DFT results

We ran mBJ on O$_4$Sn$_3$Zn (Amm2) and found that its m$_h$* (harmonic average over directions) is 0.806 mₑ.
We ran r²SCAN on BiLi$_2$Rb (Fm$\bar{3}$m) and found that its m$_h$* (harmonic average over directions) is 0.189 mₑ.
When Cs$_2$I$_2$K$_2$O (I4/mmm) is calculated with r²SCAN (remark: doubtful), the m$_h$* (harmonic average over directions) is 3.291 mₑ.
When NaLiAgSb (F-43m) is calculated with TASK, the m$_h$* (harmonic average over directions) is 0.155 mₑ.
We ran SCAN+rVV10 on Al$_3$InP$_2$Sb$_2$ (Cm) and found that its m$_h$* (harmonic average over directions) is 0.260 mₑ.
We ran GGA-PBEsol on Rb3K2I5 (Immm) and found that its m$_h$* (harmonic average over directions) is 1.123 mₑ.
We ran r²SCAN on BrCl$_2$K (P6$_3$/mmc) (remark: doubtful) and found that its m$_h$* (harmonic average over directions) is 2.478 mₑ.
When KRbGeAs2 (Ima2) is calculated with SCAN+rVV10, the m$_h$* (harmonic average over directions) is 1.016 mₑ.
When Ca$_2$F$_2$Na$_2$SeTe (P4mm) is calculated with vdW-DF3-opt2, the m$_h$* (harmonic average over directions) is 0.684 mₑ.
When BaSrBiTaO6 (R3) is calculated with SG4 (remark: doubtful), the m$_h$* (harmonic average over directions) is 0.540 mₑ.
When AlInN$_4$Sc$_2$ (Cmmm) is calculated with rMS-RPBEl, the m$_h$* (harmonic average over directions) is 0.319 mₑ.
When LuNbO$_4$ (lutetium niobate) (Cmcm) is calculated with GGA-PBEsol (remark: doubtful), the m$_h$* (harmonic average over directions) is 2.087 mₑ.